We ran r²SCAN on a neutral Si monovacancy in tetragonal GeP4SiZn2 (I-4, No. 82) (Si-rich) (remark: ends as P on Si's site beside a vacancy of P) and found that its ΔM_net is 0.0 Bohr magnetons.

When a Ta-on-Zr substitution in NASICON-type rubidium zirconium phosphate is calculated with r2SCAN with HSE06 band edges, the 300 K emission peak width (FWHM) for capture of a VBM hole by the 0 charge state is 0.84 eV.

We ran r2SCAN with HSE06 band edges on a Se-on-Zn antisite in tetragonal S4SeZn5 (I-4m2, No. 119) (site 4e at 0 0 0.2) and found that its N_unpaired (q = +2) is 0.00, its N_unpaired (q = +1) is 1, its N_unpaired (q = 0) is 0.00, its N_unpaired (q = -1) is 1 and its N_unpaired (q = -2) is 0.00.

When Mo_{i} migration in diamond-cubic carbon (neutral charge state) is calculated with HSE (remark: At the highest saddle the closed shell isn't the lowest electronic state), the energy barrier for migration in three dimensions is 4.31 eV.

We ran HSE on the (20-1) surface plane of monoclinic CaO4Sr (C2/m, No. 12) (outermost layer O, subsurface Sr, from the bulk band edges) and found that its EA is 0.51 eV.

When the (103) surface plane of β-BaP2Zn2 (outermost layer Zn, subsurface P, from the bulk band edges) is calculated with r²SCAN, the EA is 3.65 eV.

When an O monovacancy in orthorhombic O6Pt3Zn (Cmmm, No. 65) (site 8p at 0.21 0.37 0, in equilibrium with the phases into which the crystal would decompose) is calculated with r2SCAN with HSE06 band edges (remark: further charges may be stable), the ΔHf (EF = E_VBM + Eg/2) is 1.27 eV.

We ran r²SCAN on the (11-23) surface plane of beta-lanthanum scandium borate (R32, No. 155) (outermost layer O, subsurface a half layer of O, La, a half layer of B, a half layer of O, a half layer of O, BO, a half layer of Sc and O, from the bulk band edges) and found that its EA is 1.79 eV.

We ran r2SCAN with HSE06 band edges on an interstitial H atom in monoclinic BiCa2GaO6 (P21/c, No. 14) (in equilibrium with the phases into which the crystal would decompose) (remark: further charges may be stable) and found that its ΔHf (EF = E_VBM + Eg/2) is 0.32 eV.

We ran r2SCAN with HSE06 band edges on a Cl-on-O substitution in orthorhombic magnesium niobate (Pbcn, No. 60) (site 8d at 0.08 0.12 0.59) (remark: further charges may be stable) and found that its 300 K emission peak width (FWHM) for capture of a VBM hole by the 0 charge state is 0.65 eV.

We ran r2SCAN with HSE06 band edges on a C-on-N substitution in rock-salt yttrium nitride and found that its (-1/0) level relative to the valence band maximum is 0.75 eV and its (-1/0) level's depth below the conduction band minimum is 0.34 eV.

When a configurationally random alloy of Ti1.5In0.5O3 (R-3c, No. 167) is calculated with r2SCAN+U, the mean separation between nearest-neighbor titanium and oxygen atoms is 2.08 Å and the mean separation between nearest-neighbor indium and oxygen atoms is 2.18 Å.

When the (101) surface plane of tetragonal AlMnSi (I4mm, No. 107) (outermost layer a half layer of Si, subsurface Al) is calculated with r²SCAN, the work function φ is 4.11 eV.

We ran HSE on the (101) surface plane of tetragonal Ba3S5Ti (I4/mcm, No. 140) (outermost layer a half layer of S, subsurface Ba, from the bulk band edges) and found that its EA is 3.34 eV.

When Mg on Li's site in Li2PdO2 (Immm) (in the growth that favours it most) is calculated with r2SCAN with HSE06 band edges (remark: further charges may be stable), the ΔHf (EF = E_VBM + Eg/2) is 1.52 eV.

When Zn on Mg's site in MgZnO2 (R-3m) is calculated with r2SCAN with HSE06 band edges, the N_unpaired (q = +1) is 1 and the N_unpaired (q = 0) is 0.00.

When a La-on-C substitution in 3C-silicon carbide (F-43m, No. 216) (in the growth that favours it most) is calculated with r2SCAN with HSE06 band edges (remark: further charges may be stable), the ΔHf (EF = E_VBM + Eg/2) is 11.30 eV.

We ran r²SCAN on the (011) surface plane of orthorhombic CuGaSSe (I212121, No. 24) (outermost layer S, subsurface Ga, from the bulk band edges) and found that its EA is 4.45 eV.

We ran HSE on the (11-20) surface of Y6WO12 (R-3) (ending in Y over O, from the bulk band edges) and found that its ionization potential is 4.99 eV.

We ran HSE on C migration by the interstitial mechanism in BN (zinc-blende, charge +2) (remark: this method missed its lab check) and found that its energy barrier for migration in three dimensions is 1.58 eV.

We ran r²SCAN on the (001) surface of Co2GaAl (P4/mmm) (ending in GaAl over 2 Co and, on the other side, ending in 2 Co over GaAl) and found that its average surface formation energy is 2.56 J/m2 and its average isotropic surface stress (positive = tensile) is 2.9 N/m.

When the (100) surface plane of monoclinic BaO17Si5Y4 (P21/m, No. 11) (outermost layer 2 O, subsurface Y2O7, from the bulk band edges) is calculated with r²SCAN, the ionization potential is 6.85 eV.

When an interstitial H atom in tetragonal lithium scandate (I41/amd, No. 141) is calculated with HSE, the (-1/+1) level relative to the valence band maximum is 4.42 eV and the (-1/+1) level's depth below the conduction band minimum is 1.33 eV.

We ran r²SCAN on the (100) surface of half-Heusler ErAuSn (F-43m) (ending in half a plane of Au over ErSn) and found that its outward displacement of the outermost Au atoms relative to the slab centre is -0.52 Å.